Computed values

* Y$_{2}$ScGe$_{2}$ in No. 127: r2SCAN states at the Fermi level per eV per atom of its element (Y 4d) 0.64, states at the Fermi level per eV per atom of its element (Sc 3d) 1.07, states at the Fermi level per eV per atom of its element (Ge 4s) 0.016, states at the Fermi level per eV per atom of its element (Ge 4p) 0.22
* La$_{2}$Ga$_{3}$Si in No. 25: r2SCAN states at the Fermi level per eV per atom of its element (La 5d) 0.73, states at the Fermi level per eV per atom of its element (La 4f) 0.063, states at the Fermi level per eV per atom of its element (Ga 4s) 0.008, states at the Fermi level per eV per atom of its element (Ga 4p) 0.15, states at the Fermi level per eV per atom of its element (Si 3p) 0.10
* ordered Hf$_{0.5}$Ti$_{0.5}$Al$_{3}$ in No. 123: r2SCAN states at the Fermi level per eV per atom of its element (Hf 5d) 0.71, states at the Fermi level per eV per atom of its element (Ti 3d) 1.33, states at the Fermi level per eV per atom of its element (Al 3p) 0.17
* CrCo$_{5}$As in No. 123: r2SCAN states at the Fermi level per eV per atom of its element (Cr 3d) 0.29, states at the Fermi level per eV per atom of its element (Co 3d) 1.00, states at the Fermi level per eV per atom of its element (As 4s) 0.018, states at the Fermi level per eV per atom of its element (As 4p) 0.071
* La4ScZn in P4/mmm: r2SCAN states at the Fermi level per eV per atom of its element (La 5d) 0.99, states at the Fermi level per eV per atom of its element (La 4f) 0.11, states at the Fermi level per eV per atom of its element (Sc 3d) 0.95, states at the Fermi level per eV per atom of its element (Zn 3d) 0.014
* NiCu$_{2}$ in No. 8: r2SCAN states at the Fermi level per eV per atom of its element (Ni 3d) 1.02, states at the Fermi level per eV per atom of its element (Cu 3d) 0.10
* Zr$_{2}$PtGa$_{3}$ in No. 69: r2SCAN states at the Fermi level per eV per atom of its element (Zr 4d) 0.77, states at the Fermi level per eV per atom of its element (Pt 5d) 0.33, states at the Fermi level per eV per atom of its element (Ga 4s) 0.010, states at the Fermi level per eV per atom of its element (Ga 4p) 0.12
* Y$_{2}$RhIrAl in No. 44: r2SCAN states at the Fermi level per eV per atom of its element (Y 4d) 0.51, states at the Fermi level per eV per atom of its element (Rh 4d) 0.30, states at the Fermi level per eV per atom of its element (Ir 5d) 0.29, states at the Fermi level per eV per atom of its element (Al 3p) 0.49
* Ta$_{5}$In in No. 65: r2SCAN states at the Fermi level per eV per atom of its element (Ta 5d) 0.87, states at the Fermi level per eV per atom of its element (In 5s) 0.020, states at the Fermi level per eV per atom of its element (In 5p) 0.20
* Sr$_{2}$Ag$_{4}$AuZn$_{3}$ in No. 115: r2SCAN states at the Fermi level per eV per atom of its element (Sr 4d) 0.60, states at the Fermi level per eV per atom of its element (Ag 4d) 0.039, states at the Fermi level per eV per atom of its element (Au 5d) 0.060, states at the Fermi level per eV per atom of its element (Zn 3d) 0.005
* Na$_{3}$CoMn$_{3}$S$_{8}$ in No. 166: r2SCAN states at the Fermi level per eV per atom of its element (Co 3d) 0.20, states at the Fermi level per eV per atom of its element (Mn 3d) 0.60, states at the Fermi level per eV per atom of its element (S 3p) 0.32
* Mg$_{8}$InAl$_{2}$ in No. 44: r2SCAN states at the Fermi level per eV per atom of its element (In 5s) 0.054, states at the Fermi level per eV per atom of its element (In 5p) 0.56, states at the Fermi level per eV per atom of its element (Al 3p) 0.55
* Eu3Mn2AmO8 in Amm2: r2SCAN+U states at the Fermi level per eV per atom of its element (Eu 5d) 0.042, states at the Fermi level per eV per atom of its element (Eu 4f) 3.08, states at the Fermi level per eV per atom of its element (Mn 3d) 0.16, states at the Fermi level per eV per atom of its element (Am 6d) 0.045, states at the Fermi level per eV per atom of its element (Am 5f) 1.02, states at the Fermi level per eV per atom of its element (O 2p) 0.076
* FeCuZn$_{6}$ in No. 123: r2SCAN states at the Fermi level per eV per atom of its element (Fe 3d) 0.84, states at the Fermi level per eV per atom of its element (Cu 3d) 0.085, states at the Fermi level per eV per atom of its element (Zn 3d) 0.008
* Sc5ZrAu6 in Immm: r2SCAN states at the Fermi level per eV per atom of its element (Sc 3d) 0.79, states at the Fermi level per eV per atom of its element (Zr 4d) 1.44, states at the Fermi level per eV per atom of its element (Au 5d) 0.085
* Ni$_{5}$Rh$_{6}$Pt in No. 65: r2SCAN states at the Fermi level per eV per atom of its element (Ni 3d) 0.95, states at the Fermi level per eV per atom of its element (Rh 4d) 1.17, states at the Fermi level per eV per atom of its element (Pt 5d) 0.78
* Ba9Bi3N2 in P-3m1: r2SCAN+rVV10 states at the Fermi level per eV per atom of its element (Ba 5d) 0.72, states at the Fermi level per eV per atom of its element (Bi 6s) 0.015, states at the Fermi level per eV per atom of its element (Bi 6p) 0.070, states at the Fermi level per eV per atom of its element (N 2p) 0.014
* AgGa2Al5 in I4/mmm: r2SCAN states at the Fermi level per eV per atom of its element (Ag 4d) 0.067, states at the Fermi level per eV per atom of its element (Ga 4s) 0.11, states at the Fermi level per eV per atom of its element (Ga 4p) 0.18, states at the Fermi level per eV per atom of its element (Al 3p) 0.19
* TiTaCo2Ir2Zn2 in P-4m2: r2SCAN states at the Fermi level per eV per atom of its element (Ti 3d) 0.42, states at the Fermi level per eV per atom of its element (Ta 5d) 0.32, states at the Fermi level per eV per atom of its element (Co 3d) 0.26, states at the Fermi level per eV per atom of its element (Ir 5d) 0.22, states at the Fermi level per eV per atom of its element (Zn 3d) 0.010
* Tl$_{3}$AgMn$_{2}$Se$_{6}$ in No. 12: r2SCAN states at the Fermi level per eV per atom of its element (Tl 6s) 0.14, states at the Fermi level per eV per atom of its element (Tl 6p) 0.12, states at the Fermi level per eV per atom of its element (Ag 4d) 0.33, states at the Fermi level per eV per atom of its element (Mn 3d) 0.34, states at the Fermi level per eV per atom of its element (Se 4p) 0.56
* La$_{2}$PtGa$_{10}$ in No. 139: r2SCAN states at the Fermi level per eV per atom of its element (La 5d) 0.24, states at the Fermi level per eV per atom of its element (La 4f) 0.10, states at the Fermi level per eV per atom of its element (Pt 5d) 0.073, states at the Fermi level per eV per atom of its element (Ga 4s) 0.052, states at the Fermi level per eV per atom of its element (Ga 4p) 0.14
* CoRu$_{3}$ in No. 59: r2SCAN states at the Fermi level per eV per atom of its element (Co 3d) 0.87, states at the Fermi level per eV per atom of its element (Ru 4d) 0.85
* Ta$_{3}$Nb$_{4}$Ni$_{6}$ in No. 166: r2SCAN states at the Fermi level per eV per atom of its element (Ta 5d) 0.96, states at the Fermi level per eV per atom of its element (Nb 4d) 1.09, states at the Fermi level per eV per atom of its element (Ni 3d) 0.82
* Nb$_{3}$V$_{3}$Pt$_{2}$ in No. 25: r2SCAN states at the Fermi level per eV per atom of its element (Nb 4d) 0.63, states at the Fermi level per eV per atom of its element (V 3d) 1.03, states at the Fermi level per eV per atom of its element (Pt 5d) 0.30
* ZrPtAl2 in Cmcm: r2SCAN states at the Fermi level per eV per atom of its element (Zr 4d) 0.73, states at the Fermi level per eV per atom of its element (Pt 5d) 0.14, states at the Fermi level per eV per atom of its element (Al 3p) 0.13
* Ni5SiBi in P4/mmm: r2SCAN states at the Fermi level per eV per atom of its element (Ni 3d) 0.50, states at the Fermi level per eV per atom of its element (Si 3p) 0.11, states at the Fermi level per eV per atom of its element (Bi 6s) 0.033, states at the Fermi level per eV per atom of its element (Bi 6p) 0.49
* Fe$_{2}$IrPd in No. 47: r2SCAN states at the Fermi level per eV per atom of its element (Fe 3d) 0.63, states at the Fermi level per eV per atom of its element (Ir 5d) 0.37, states at the Fermi level per eV per atom of its element (Pd 4d) 0.23
* Fe$_{3}$Ni$_{2}$ in No. 71: r2SCAN states at the Fermi level per eV per atom of its element (Fe 3d) 0.60, states at the Fermi level per eV per atom of its element (Ni 3d) 0.41
* La$_{2}$Ir$_{3}$AuGe$_{4}$ in No. 115: r2SCAN states at the Fermi level per eV per atom of its element (La 5d) 0.59, states at the Fermi level per eV per atom of its element (La 4f) 0.069, states at the Fermi level per eV per atom of its element (Ir 5d) 0.52, states at the Fermi level per eV per atom of its element (Au 5d) 0.15, states at the Fermi level per eV per atom of its element (Ge 4s) 0.024, states at the Fermi level per eV per atom of its element (Ge 4p) 0.35
* Ca4ZnGa in P4/mmm: r2SCAN states at the Fermi level per eV per atom of its element (Ca 3d) 0.60, states at the Fermi level per eV per atom of its element (Zn 3d) 0.008, states at the Fermi level per eV per atom of its element (Ga 4s) 0.038, states at the Fermi level per eV per atom of its element (Ga 4p) 0.54
* Ti$_{3}$PdC in No. 140: r2SCAN states at the Fermi level per eV per atom of its element (Ti 3d) 0.54, states at the Fermi level per eV per atom of its element (Pd 4d) 0.13, states at the Fermi level per eV per atom of its element (C 2p) 0.055
* NbPd6Zn in P4/mmm: r2SCAN states at the Fermi level per eV per atom of its element (Nb 4d) 0.47, states at the Fermi level per eV per atom of its element (Pd 4d) 0.32, states at the Fermi level per eV per atom of its element (Zn 3d) 0.008